Computed values

Within ωB97M-V/SMD//B3LYP-D4, the third intermediate in the aqueous oxidation of the In-P bond of In(OH)2(H2O)-PH2 (a cluster model of InP) by H2O2 (2 further explicit waters, etchant at 1 mol/L, multistep oxidation; at this point: with the bond whole and a new group other than water on the metal after the oxidant has split) is found to have a Wiberg bond index (WBI) for the In-P bond to the departing group of 0.69, an IAO-derived charge of the indium center of 1.37 e and an IAO partial charge of the leaving phosphorus atom of 0.87 e.
Within ωB97M-V/SMD//B3LYP-D4, transition state 2 for oxidative attack of aqueous H2O2 on the In-P bond of the InP model cluster In(OH)2(H2O)-PH2 (3 further explicit waters, etchant at 1 mol/L, multistep oxidation; at this point: In-O forms) is found to have a Wiberg bond index (WBI) for the In-P bond to the departing group of 0.68, an IAO-derived charge of the indium center of 1.35 e, an IAO partial charge of the leaving phosphorus atom of 0.87 e and a WBI of the forming In–O bond of 0.14.